RPBE + transition-state theory with r2SCAN vibrations run on the W adatom on Si-terminated C11b WSi2(112), top atoms shifted to the lowest form found in the cut's own cell (remark: the same calculation in r2SCAN missed its lab check on pure metals' adatoms; its lowest form is W on Si's site plus Si adatom; a lower path may exist; may depend on the cell's size; uses lower magnetic states in which it wasn't relaxed; this form of the face wouldn't be stable in equilibrium; may not be converged with the cell's size) finished: log10(δD_s / cm³ s⁻¹) at 100 °C across [11-1], stoichiometric crystal = -55.1, log10(δD_s / cm³ s⁻¹) at 300 °C across [11-1], stoichiometric crystal = -38.5, log10(δD_s / cm³ s⁻¹) at 400 °C across [11-1], stoichiometric crystal = -33.9